Relaxed structures from a DFT study of CHCHC(CC)CC adsorbed on Al/Ru-terminated RuAl(110)

They can include metastable forms and reference structures, such as a clean host or a free molecule. Learned potentials proposed many of the starting structures, and made any amorphous part.

A slab (Al32C7H2Ru32), relaxed in rev-vdW-DF2 with the first 32 atoms held:
73
Lattice="10.3674 0 0 -3.4558 9.7744 0 0 0 22.5" pbc="T T F"
Ru 0.864 1.222 6
Al 3.456 1.222 6
Ru 6.048 1.222 6
Al 8.639 1.222 6
Al 0 3.665 6
Ru 2.592 3.665 6
Al 5.184 3.665 6
Ru 7.776 3.665 6
Ru -0.864 6.109 6
Al 1.728 6.109 6
Ru 4.32 6.109 6
Al 6.912 6.109 6
Al -1.728 8.553 6
Ru 0.864 8.553 6
Al 3.456 8.553 6
Ru 6.048 8.553 6
Al 0 0 8.116
Ru 2.592 0 8.116
Al 5.184 0 8.116
Ru 7.776 0 8.116
Ru -0.864 2.444 8.116
Al 1.728 2.444 8.116
Ru 4.32 2.444 8.116
Al 6.912 2.444 8.116
Al -1.728 4.887 8.116
Ru 0.864 4.887 8.116
Al 3.456 4.887 8.116
Ru 6.048 4.887 8.116
Ru -2.592 7.331 8.116
Al 0 7.331 8.116
Ru 2.592 7.331 8.116
Al 5.184 7.331 8.116
Ru 7.752 3.607 10.149
Ru 0.865 1.244 10.217
Al 3.456 1.246 10.212
Ru 6.039 1.187 10.185
Al 8.669 1.181 10.247
Al 0.021 3.688 10.247
Al 5.149 3.664 10.243
Ru -0.837 6.133 10.197
Al 1.735 6.13 10.239
Ru 4.33 6.104 10.229
Al 6.903 6.144 10.204
Al 3.465 8.536 10.189
Al -1.715 8.562 10.24
Ru 0.872 8.571 10.212
Ru 6.058 8.555 10.238
Ru 2.576 3.683 10.254
Al 8.45 4.843 12.009
Al 6.968 2.263 12.146
Ru 2.651 0.092 12.308
Al 3.334 4.946 12.328
Al 5.278 7.32 12.33
Ru 2.681 7.421 12.311
Al -3.346 9.735 12.276
Al 5.213 0.036 12.388
Ru -0.799 2.387 12.436
Al 1.759 2.495 12.356
Ru 5.998 4.916 12.365
Ru -2.429 7.302 12.411
Al 0.127 7.452 12.398
Ru 4.412 2.501 12.487
Ru 0.704 4.93 12.492
Ru 4.36 9.761 12.488
C -1.095 6.038 13.47
C 5.885 3.243 13.632
C 7.115 3.786 13.781
C -0.909 4.763 13.904
C 8.73 1.036 14.035
C 8.539 3.607 14.098
H 9.224 0.247 14.633
C 9.081 2.325 14.555
H -0.497 2.382 15.313

A slab (Al32C7H2Ru32), relaxed in rev-vdW-DF2 with the first 32 atoms held:
73
Lattice="10.3674 0 0 -3.4558 9.7744 0 0 0 22.5" pbc="T T F"
Ru 0.864 1.222 6
Al 3.456 1.222 6
Ru 6.048 1.222 6
Al 8.639 1.222 6
Al 0 3.665 6
Ru 2.592 3.665 6
Al 5.184 3.665 6
Ru 7.776 3.665 6
Ru -0.864 6.109 6
Al 1.728 6.109 6
Ru 4.32 6.109 6
Al 6.912 6.109 6
Al -1.728 8.553 6
Ru 0.864 8.553 6
Al 3.456 8.553 6
Ru 6.048 8.553 6
Al 0 0 8.116
Ru 2.592 0 8.116
Al 5.184 0 8.116
Ru 7.776 0 8.116
Ru -0.864 2.444 8.116
Al 1.728 2.444 8.116
Ru 4.32 2.444 8.116
Al 6.912 2.444 8.116
Al -1.728 4.887 8.116
Ru 0.864 4.887 8.116
Al 3.456 4.887 8.116
Ru 6.048 4.887 8.116
Ru -2.592 7.331 8.116
Al 0 7.331 8.116
Ru 2.592 7.331 8.116
Al 5.184 7.331 8.116
Ru 0.844 1.23 10.218
Al 3.422 1.208 10.242
Al 8.629 1.201 10.214
Al 0.007 3.688 10.206
Ru 2.611 3.654 10.215
Al 5.196 3.695 10.226
Ru 7.789 3.666 10.207
Ru -0.869 6.123 10.213
Al 1.715 6.079 10.153
Ru 4.322 6.116 10.232
Al 6.925 6.114 10.185
Ru 0.858 8.53 10.202
Al -1.732 8.577 10.222
Al 3.475 8.565 10.24
Ru 6.049 8.554 10.22
Ru 6.025 1.246 10.264
Al 1.633 9.73 12.19
Ru -0.838 2.434 12.278
Al 7.011 2.44 12.317
Al 1.669 2.504 12.293
Al -1.695 4.882 12.343
Al 3.462 4.897 12.345
Ru 0.885 4.953 12.285
Ru -2.575 7.322 12.293
Al 5.232 7.323 12.323
Ru 4.191 2.493 12.433
Ru 6.057 4.894 12.394
Ru 2.6 7.261 12.351
Al -0.009 7.365 12.389
Al 6.907 9.744 12.351
Ru 7.764 0.001 12.468
Ru 2.612 0.062 12.499
C 2.891 8.619 13.643
C 5.827 3.54 13.789
C 2.88 1.585 13.916
C 6.304 0.125 14.05
C 5.469 2.378 14.227
C 3.766 0.57 14.434
C 5.215 0.997 14.351
H 2.104 2.001 14.58
H 0.023 9.678 15.257

A slab (Al32C7H2Ru32), relaxed in rev-vdW-DF2 with the first 32 atoms held:
73
Lattice="10.3674 0 0 -3.4558 9.7744 0 0 0 22.5" pbc="T T F"
Ru 0.864 1.222 6
Al 3.456 1.222 6
Ru 6.048 1.222 6
Al 8.639 1.222 6
Al 0 3.665 6
Ru 2.592 3.665 6
Al 5.184 3.665 6
Ru 7.776 3.665 6
Ru -0.864 6.109 6
Al 1.728 6.109 6
Ru 4.32 6.109 6
Al 6.912 6.109 6
Al -1.728 8.553 6
Ru 0.864 8.553 6
Al 3.456 8.553 6
Ru 6.048 8.553 6
Al 0 0 8.116
Ru 2.592 0 8.116
Al 5.184 0 8.116
Ru 7.776 0 8.116
Ru -0.864 2.444 8.116
Al 1.728 2.444 8.116
Ru 4.32 2.444 8.116
Al 6.912 2.444 8.116
Al -1.728 4.887 8.116
Ru 0.864 4.887 8.116
Al 3.456 4.887 8.116
Ru 6.048 4.887 8.116
Ru -2.592 7.331 8.116
Al 0 7.331 8.116
Ru 2.592 7.331 8.116
Al 5.184 7.331 8.116
Ru 0.86 1.197 10.219
Ru 6.05 1.218 10.216
Al 8.638 1.204 10.237
Al -0.024 3.638 10.219
Al 5.218 3.646 10.21
Ru 7.796 3.642 10.237
Ru 2.608 3.722 10.184
Ru -0.854 6.109 10.211
Ru 4.331 6.109 10.203
Al 6.923 6.099 10.215
Al 1.735 6.164 10.233
Al -1.744 8.542 10.213
Al 3.446 8.543 10.191
Ru 6.033 8.534 10.186
Ru 0.838 8.572 10.248
Al 3.466 1.228 10.257
Al 1.83 2.544 12.078
Al 6.975 2.398 12.35
Ru 6.111 4.846 12.303
Al 3.622 4.852 12.279
Ru 0.788 4.961 12.301
Ru -2.561 7.297 12.302
Al 5.207 7.282 12.341
Al -0.032 7.408 12.331
Al 6.76 9.602 12.321
Al 1.697 9.744 12.312
Ru 4.231 9.699 12.295
Al -1.715 4.86 12.351
Ru -0.702 2.379 12.506
Ru 4.348 2.39 12.462
Ru 2.603 7.274 12.466
Ru 2.469 0.085 12.575
C 0.881 1.125 13.451
C 2.254 5.764 13.7
C 3.543 1.163 14.03
C 0.821 2.374 13.986
C 1.881 4.561 14.091
C 1.962 3.164 14.35
C 3.263 2.486 14.514
H 4.216 0.573 14.672
H 3.936 2.922 15.262

A slab (Al32C7H2Ru32), relaxed in rev-vdW-DF2 with the first 32 atoms held:
73
Lattice="10.3674 0 0 -3.4558 9.7744 0 0 0 22.5" pbc="T T F"
Ru 0.864 1.222 6
Al 3.456 1.222 6
Ru 6.048 1.222 6
Al 8.639 1.222 6
Al 0 3.665 6
Ru 2.592 3.665 6
Al 5.184 3.665 6
Ru 7.776 3.665 6
Ru -0.864 6.109 6
Al 1.728 6.109 6
Ru 4.32 6.109 6
Al 6.912 6.109 6
Al -1.728 8.553 6
Ru 0.864 8.553 6
Al 3.456 8.553 6
Ru 6.048 8.553 6
Al 0 0 8.116
Ru 2.592 0 8.116
Al 5.184 0 8.116
Ru 7.776 0 8.116
Ru -0.864 2.444 8.116
Al 1.728 2.444 8.116
Ru 4.32 2.444 8.116
Al 6.912 2.444 8.116
Al -1.728 4.887 8.116
Ru 0.864 4.887 8.116
Al 3.456 4.887 8.116
Ru 6.048 4.887 8.116
Ru -2.592 7.331 8.116
Al 0 7.331 8.116
Ru 2.592 7.331 8.116
Al 5.184 7.331 8.116
Ru 0.846 1.236 10.215
Al 3.431 1.2 10.153
Ru 6.027 1.21 10.202
Al 8.637 1.186 10.242
Al 0.023 3.687 10.225
Ru 2.597 3.67 10.232
Al 5.188 3.689 10.24
Ru -0.868 6.123 10.207
Al 1.728 6.123 10.185
Ru 4.32 6.112 10.22
Al 6.895 6.092 10.214
Ru 6.062 8.537 10.218
Al -1.709 8.568 10.206
Ru 0.878 8.553 10.214
Al 3.48 8.557 10.222
Ru 7.805 3.653 10.264
Al 6.899 2.34 12.191
Ru 2.645 0.041 12.285
Al 1.735 2.452 12.345
Al 3.431 4.932 12.322
Al 8.601 4.981 12.317
Ru 2.578 7.347 12.293
Al -0.015 7.36 12.343
Ru 7.758 7.354 12.277
Al -3.38 9.741 12.293
Al 5.217 0.005 12.39
Ru -0.775 2.341 12.433
Ru 4.25 2.43 12.351
Ru 0.867 4.898 12.394
Al 5.157 7.317 12.351
Ru 7.826 0.041 12.5
Ru 6.051 4.878 12.467
C 5.432 3.157 13.643
C -0.334 4.234 13.79
C 9.172 0.803 13.917
C 6.653 3.545 14.05
C 9.056 3.51 14.226
C 7.919 1.301 14.433
C 7.839 2.809 14.351
H 9.823 0.211 14.582
H 7.384 0.809 15.256

A slab (Al32C7H2Ru32), relaxed in rev-vdW-DF2 with the first 32 atoms held:
73
Lattice="10.3674 0 0 -3.4558 9.7744 0 0 0 22.5" pbc="T T F"
Ru 0.864 1.222 6
Al 3.456 1.222 6
Ru 6.048 1.222 6
Al 8.639 1.222 6
Al 0 3.665 6
Ru 2.592 3.665 6
Al 5.184 3.665 6
Ru 7.776 3.665 6
Ru -0.864 6.109 6
Al 1.728 6.109 6
Ru 4.32 6.109 6
Al 6.912 6.109 6
Al -1.728 8.553 6
Ru 0.864 8.553 6
Al 3.456 8.553 6
Ru 6.048 8.553 6
Al 0 0 8.116
Ru 2.592 0 8.116
Al 5.184 0 8.116
Ru 7.776 0 8.116
Ru -0.864 2.444 8.116
Al 1.728 2.444 8.116
Ru 4.32 2.444 8.116
Al 6.912 2.444 8.116
Al -1.728 4.887 8.116
Ru 0.864 4.887 8.116
Al 3.456 4.887 8.116
Ru 6.048 4.887 8.116
Ru -2.592 7.331 8.116
Al 0 7.331 8.116
Ru 2.592 7.331 8.116
Al 5.184 7.331 8.116
Ru 0.853 1.231 10.228
Al 3.446 1.217 10.176
Ru 6.05 1.203 10.21
Al 8.66 1.233 10.223
Ru 2.583 3.664 10.227
Al 5.166 3.664 10.24
Ru -0.859 6.114 10.2
Al 1.726 6.114 10.21
Ru 4.325 6.095 10.207
Al 6.904 6.126 10.209
Al 3.451 8.519 10.173
Al -1.711 8.567 10.211
Ru 0.872 8.561 10.206
Ru 6.049 8.564 10.222
Al -0.005 3.654 10.251
Ru 7.77 3.676 10.259
Al 6.89 2.372 12.216
Al 0.1 0.018 12.344
Ru 2.672 0.034 12.297
Al 1.774 2.416 12.334
Al 3.4 4.913 12.307
Al 8.592 5.001 12.286
Al 0.01 7.348 12.327
Al 5.184 7.294 12.344
Ru -2.603 7.386 12.28
Ru 2.609 7.352 12.28
Ru 4.395 9.704 12.324
Al 5.229 0.006 12.376
Ru 4.336 2.458 12.426
Ru 0.853 4.878 12.369
Ru 6.018 4.922 12.442
Ru -0.766 2.483 12.621
C 7.923 1.215 13.729
C 5.421 3.347 13.74
C -0.437 4.178 13.869
C 8.157 2.412 14.207
H 0.611 4.657 14.193
C 6.426 4.029 14.321
C 7.76 3.686 14.703
C -1.494 4.588 14.712
H -1.501 5.537 15.258
